DFT results

formula  space group  case  functional  remark  result
Sn<sub>2</sub>SSe<sub>2</sub>Te  C2/m  antimony substitutional on tellurium (SbTe), 1 of 4 replaced  BLYP  -  theoretical highest occupied to lowest unoccupied eigenvalue gap 0.000 eV
K3VO8  I-42m  W substituting for V, 1 in 4  DD-PBE0  -  theoretical highest occupied to lowest unoccupied eigenvalue gap 3.335 eV; net μ<sub>spin</sub> per cell 1 Bohr magnetons; max. atomic spin moment m<sub>s</sub> 0.930 Bohr magnetons
orthorhombic silicon diselenide  -  antimony substitutional on silicon (SbSi), 1 of 16 replaced  B3LYP  -  theoretical highest occupied to lowest unoccupied eigenvalue gap 1.323 eV; net μ<sub>spin</sub> per cell 1 Bohr magnetons; max. atomic spin moment m<sub>s</sub> 0.215 Bohr magnetons
In<sub>3</sub>GaAl<sub>4</sub>As<sub>8</sub>  Cm  lead substitutional on indium (PbIn) (site 3 of 3), 1 of 6 replaced  optB86b-vdW  -  theoretical highest occupied to lowest unoccupied eigenvalue gap 0.000 eV
SbTe  P-3m1  -  rVV10  -  theoretical highest occupied to lowest unoccupied eigenvalue gap 0.000 eV
cubic antiperovskite Sr<sub>3</sub>SnO  -  selenium substitutional on tin (SeSn), 1 of 8 replaced  r2SCAN meta-GGA  -  theoretical highest occupied to lowest unoccupied eigenvalue gap 0.000 eV
CsPdCl3  Ibam  Au substituting for Pd, 1 in 8  HSE06 hybrid DFT  -  theoretical highest occupied to lowest unoccupied eigenvalue gap 1.794 eV; net μ<sub>spin</sub> per cell 1 Bohr magnetons; max. atomic spin moment m<sub>s</sub> 0.442 Bohr magnetons
HfZrS<sub>2</sub>Te<sub>2</sub>  -  niobium substitutional on hafnium (NbHf) in a sheet, 1 of 6 replaced  DFT (PBEsol)  -  theoretical highest occupied to lowest unoccupied eigenvalue gap 0.000 eV
Ag<sub>2</sub>HgSiSe<sub>2</sub>Te<sub>2</sub>  C2  gold substitutional on mercury (AuHg), 1 of 4 replaced  DFT (PBEsol)  -  theoretical highest occupied to lowest unoccupied eigenvalue gap 0.000 eV
Cd3Hg3S4Se2  P3m1  As substituting for Se (next to 4 Cd), 1 in 6  PBEsol+D3  doubtful: the moment doesn't fit the electron count, so bands are partly filled on this k-mesh  theoretical highest occupied to lowest unoccupied eigenvalue gap 0.000 eV
LaPd<sub>3</sub>S<sub>4</sub>  Pm-3n  neutral lanthanum vacancy defect (VLa), 32-atom supercell  r2SCAN meta-GGA  -  theoretical highest occupied to lowest unoccupied eigenvalue gap 0.000 eV
Ga<sub>3</sub>AlAs<sub>2</sub>Sb<sub>2</sub>  P1  -  DFT-LDA  -  theoretical highest occupied to lowest unoccupied eigenvalue gap 0.000 eV
BaCaBiBr  R-3m  neutral bismuth vacancy defect (VBi), 32-atom supercell  HSE06 hybrid DFT  -  theoretical highest occupied to lowest unoccupied eigenvalue gap 0.000 eV; net μ<sub>spin</sub> per cell 1 Bohr magnetons; max. atomic spin moment m<sub>s</sub> 0.046 Bohr magnetons
CdSe  Fm-3m  Lu substituting for Cd, 1 in 16  BEEF-vdW  -  theoretical highest occupied to lowest unoccupied eigenvalue gap 0.000 eV
MgHgZn<sub>2</sub>Te<sub>4</sub>  I-4  gallium substitutional on mercury (GaHg), 1 of 4 replaced  r2SCAN meta-GGA  -  theoretical highest occupied to lowest unoccupied eigenvalue gap 0.000 eV
K<sub>3</sub>TaSeTe<sub>3</sub>  R3m  neutral tantalum-on-tellurium antisite defect (TaTe), 32-atom supercell  DFT (PBEsol)  -  theoretical highest occupied to lowest unoccupied eigenvalue gap 0.189 eV